First-principles data

the reaction SiBr* + H* → HBr* + Si* on Si-terminated TiSi(210) (axes b < c < a) was studied in RPBE//rev-vdW-DF2 (remark: only an estimate, as no saddle converged), where its activation barrier from the separately adsorbed reactants equals 1.09 eV.

an isolated pair of neutral Si and Pt atoms (lowest electronic state found, classical scattering by the repulsive part of the potential, Si striking Pt at rest, by laboratory energy) was studied in scalar-relativistic r2SCAN (remark: not checked against measurements), where its nuclear stopping cross section (at 114 eV) equals 98.1 eV Å², its nuclear stopping cross section (at 343 eV) equals 187 eV Å², its nuclear stopping cross section (at 1144 eV) equals 329 eV Å² and its nuclear stopping cross section (at 3432 eV) equals 501 eV Å².

Within LDA, a 5-layer stack of BN in Ab Bc Ca Bc Cb stacking (sites lettered from the bottom, anions in capitals) (remark: not checked against measurements) is found to have a spacing between the facing atomic planes of layers 1 and 2 (from the bottom) of 3.228 Å, a spacing between the facing atomic planes of layers 2 and 3 (from the bottom) of 3.232 Å, a spacing between the facing atomic planes of layers 3 and 4 (from the bottom) of 3.228 Å and a spacing between the facing atomic planes of layers 4 and 5 (from the bottom) of 3.248 Å.

Within RPBE//rev-vdW-DF2, the reaction Mo(N(CH3)2)* → Mo(CH3NCH2)* + H* on Mo(111) (remark: this method puts whole depositions too far uphill) is found to have a reaction energy (each species adsorbed separately) of 0.20 eV.

Within r2SCAN on r2SCAN+rVV10 geometries, a surface Al atom (bonded to 5 O, and to Cl of the adsorbate; 1.7 Å below the adsorbate-free surface's top heavy atom; one of 2 alike) beside the adsorbed product of the step O-H* + HfCl4 → O-HfCl3* + HCl on Al2O3(1-102) (α phase, hydroxylated, terminal OH: 4.1 nm⁻², bridging OH: 4.1 nm⁻²) (coverage 0.82 per nm²) (remark: the product may have lower forms) is found to have a Bader charge of Al (ground state) of 2.50 e, a Bader charge of Al (with the core hole, counting its charge) of 2.89 e and a range of the initial-state Al 2p3/2 shifts over the like atoms (highest less lowest) of 0.11 eV.

The band of the Sn-H stretch of SnH bonded to three Si (one mode per cell) at the reacting site before the step Cl* + H* → HCl(g) (at neighbouring atoms of two dimers in one row (Si-Cl and Sn-H)) on otherwise adsorbate-free Si(001)(2×1) (2.4 nm² cell) was studied in GGA-PBEsol (remark: not checked against measurements; rough, from few k-points), where its infrared intensity (per cell, summed over both in-plane directions) equals 84 km/mol.

Within ωB97X-D3(BJ), gaseous Ge(vinyl)4 (name: tetravinylgermane) is found to have a zero-point energy of 4.653 eV.

Within HSE06 on r2SCAN geometries, an In atom (bonded to 5 O; to 6 O without the defect; 2.38 Å from the defect) at an O vacancy holding two H (charge +2; as one H on metal and a hydroxyl; the missing O was bonded to 2 In and 2 Ga; nearest metals Ga at 1.8 Å, Ga at 2.2 Å, In at 2.4 Å, In at 2.5 Å and Zn at 3.5 Å) in amorphous In-Ga-Zn oxide (In:Ga:Zn = 4:2:3) (remark: such values missed their lab check, which had only other elements; a learned potential made the glass) is found to have a quadrupole coupling C_Q of ¹¹⁵In of 297 MHz.